Calculated properties

According to DFT-PBEsol, the (100) surface of WMoN2 in Pnnm (9.9 Å film) has a work function of 4.30 eV.

At the DFT-PBE level, a sheet of W2MoReSe4S4 shows a work function of 3.81 eV.

At the DFT-PBE level, an Al-on-Sn substitution (AlSn) in a sheet of SnNbS4 (25% Al) shows a work function of 5.68 eV.

According to DFT-PBE, the (001) surface of NiNaSe2 in C2/c (7.3 Å film) has a work function of 4.69 eV.

At the DFT-PBE level, a (001) slab of In (about 12 Å thick) shows a work function of 3.88 eV.

According to MS2, a (001) slab of TiSi2 (about 9 Å thick, with Ta for the outermost Ti) has a work function of 4.18 eV.

At the DFT (LDA) level, the (11-20) surface of WHfN2 in P-6m2 (7.3 Å film) shows a work function of 4.45 eV.

According to r2SCAN+rVV10, a two-dimensional structure of Mo2TaS5Se in Cm (1 layer) (remark: doubtful) has a work function of 5.99 eV.

According to optB88-vdW, the (010) surface of TaHfSi in Pnma (5.4 Å film) has a work function of 4.08 eV.

According to DFT (LDA), a two-dimensional structure of GaTlSSe in P3m1 (3 layers) (remark: doubtful) has a work function of 4.67 eV.

According to DFT (LDA), the (110) surface of CoRh in P4/mmm (7.5 Å film) has a work function of 4.99 eV.

According to revPBE, a two-dimensional structure of ordered Zr0.5Ti0.5Se2 in P2/m (1 layer) (remark: doubtful) has a work function of 5.13 eV.

At the DFT (r2SCAN) level, the (100) surface of ordered Mg0.5Zn0.5O in Cmmm (3.9 Å film) shows a work function of 5.66 eV.

According to DFT-PBEsol, a two-dimensional structure of ordered HfTe1.5S1.5 (under +1% of biaxial strain in its plane) (remark: doubtful) has a work function of 4.50 eV.

According to DFT (r2SCAN), the (0001) surface of WMo3 in R-3m (4.6 Å film) has a work function of 3.89 eV.

According to DFT (LDA), S substituting for P (site 2 of 5) in a sheet of Ge5SiAsP5 (20% S) (remark: doubtful) has a work function of 4.87 eV.

At the DFT-PBEsol level, a Cl-on-Se substitution (ClSe) in a sheet of ordered AlTe0.5Se0.5 (1 in 9) (remark: doubtful) shows a work function of 3.86 eV.

At the DFT-PBEsol level, the (100) surface of MoTi4N5 in C2/m (12.9 Å film) shows a work function of 4.08 eV.

According to r2SCAN+SOC, the (010) surface of MoAg in P21/m (12.3 Å film) has a work function of 4.48 eV.

At the DFT (r2SCAN) level, the (010) surface of HfNbC2 in Pmmn (9.1 Å film) shows a work function of 3.66 eV.

According to DFT-PBE, the (0001) surface of beta-Sn3N4 (5.2 Å film) has a work function of 5.68 eV.

At the r2SCAN+D3(BJ) level, a (110) film of Cs (about 8 Å thick, with Rb for the outermost Cs) shows a work function of 2.22 eV.

At the RPBE level, the (11-20) surface of CoW in P-6m2 (6.7 Å film) (remark: doubtful) shows a work function of 4.00 eV.

According to DFT (r2SCAN), the (001) surface of rock-salt TiN in Fm-3m (6.3 Å film) has a work function of 2.77 eV. In experiments on TiN (Fm-3m), the work function is 4.6 eV.

At the optB88-vdW level, a (11-20) film of LuLa (about 11 Å thick, with Ca for the outermost La) shows a work function of 1.94 eV.

According to DFT (LDA), the (001) surface of FeSi-type MnSi (9.0 Å film) has a work function of 4.26 eV.

At the DFT-PBEsol level, the (110) surface of Ag in Fm-3m (13.2 Å film) shows a work function of 4.23 eV. Experiment gives the (110) surface of Ag (Fm-3m) a work function of 4.52 eV (single crystal, (110) face, photoelectric).

At the DFT-PBE level, the (110) surface of TiHf2N3 in I4/mmm (4.5 Å film) shows a work function of 2.64 eV.

According to DFT-PBEsol, the (11-20) surface of MnSb in P63/mmc (8.0 Å film) has a work function of 4.36 eV.

According to DFT (LDA), the (110) surface of B2 AlIr (19.0 Å film) has a work function of 5.25 eV.

According to PW91, a (111) slab of Bi3Sr (about 12 Å thick, with P for the outermost Bi) has a work function of 3.76 eV.

At the PBE+D3(BJ) level, a two-dimensional structure of VHfS4 in P2/m (2 layers) shows a work function of 5.86 eV.